First-principles data

- Σ9(114) copper grain boundary with sulfur replacing the host atom at the small-volume site in a 2-fold cell: PET-MAD (a learned potential) segregation energy per point defect -0.0978 eV, GB expansion e<sub>GB</sub> 0.409 Å
- C-decorated Cu Σ5(210) grain boundary (3-fold cell, one C atom in interstitial void 1 and one in void 2): PET-MAD (a learned potential) segregation energy per point defect -1.06 eV, grain boundary energy 0.184 J/m^2, GB expansion e<sub>GB</sub> 0.620 Å
- Ru(11-21) GB with S_i at site 1 and S_i at site 3: PET-MAD (a learned potential) segregation energy per point defect -0.953 eV, grain boundary energy -0.773 J/m^2, GB expansion e<sub>GB</sub> 1.34 Å